Calculations on Be2Ir4GaAl (R-3m, #166) ((0001) plane strained biaxially by -1.6%) with LAK yield a DOS near EF (about ±0.2 eV) of 0.215 states/eV per atom.
With r2SCAN, we obtain for Fe2Ni (Fd-3m, #227) a DOS near EF (about ±0.2 eV) of 0.725 states/eV per atom, a spin polarisation in the vicinity of the Fermi level of -18.73 % and a highest spin moment of any atom of 2.479 μ_B.
With PW91, we obtain for LaRh2As2 (P4/nmm) (+0.75% biaxial strain in the (001) plane) a DOS near EF (about ±0.2 eV) of 0.722 states/eV per atom.
Calculations on rock salt indium antimonide with PBE yield a DOS near EF (about ±0.2 eV) of 0.623 states/eV per atom and a mean magnitude of the group velocity on the Fermi surface of 9.827 10⁵ m/s.